Simulation summary

* O₂Si≡Si• centre near the SiO$_2$/Si(001) interface, model 2, 0.9 Å into the amorphous SiO2 from interface 1, total charge 0, reaction: Si• + H2 → Si-H + H: HISS (remark: one path at one site in one model; an end point may not be fully relaxed; the same calculation in HSE06 missed its lab check) energy of the initial state with respect to the neutral dangling bond plus free H$_2$ -0.01 eV, E$_{TS}$ relative to neutral DB + H$_2$(g) 0.81 eV, energy of the final state with respect to the neutral dangling bond plus free H$_2$ 0.72 eV, reaction energy from isolated reactants to isolated products 0.71 eV
* C dangling bond (backed by three Si, a C adatom on the hollow site) near the interface of SiO2 on the polar faces of 4H-SiC (model 4), 0.5 Å into the amorphous SiO2 from interface 1, the Si face, (0001), of 4H-SiC against SiO2, total charge 0, reaction: C• + H2 → C-H + H: RPBE (remark: one path at one site in one model; the released atom ends up bonded, not free; the same calculation in HSE06 missed its lab check) energy of the initial state with respect to the neutral dangling bond plus free H$_2$ 0.30 eV, E$_{TS}$ relative to neutral DB + H$_2$(g) 0.69 eV, energy of the final state with respect to the neutral dangling bond plus free H$_2$ -1.70 eV, reaction energy from isolated reactants to isolated products 0.14 eV